Calculated properties

r2SCAN+rVV10 run on amorphous SiO2 surface with 4.1 fluorine atoms per square nanometer, etch step (*O)3SiF + HF(g) + NH3(g) → (*O)2SiF2 + *OH + NH3(g) (HF breaking the Si-O back bond, with NH3 as the proton's relay), cleavage of the 1.64 Å bond of the Si initially coordinated by F at 1.56 Å and O at 1.61, 1.62 and 1.64 Å, cell area 1.45 nm² (remark: this method missed its lab check on barriers; one patch of a glass that a learned potential made; one site of one small amorphous model; the surface is metastable, as it has a lower form) finished: activation barrier (from the adsorbed state) = 0.46 eV, transition-state energy (relative to the separated reactants) = -0.95 eV, reverse barrier (from the adsorbed products) = 1.12 eV, overall barrier (largest rise from any state to a later one, desorption included) = 0.84 eV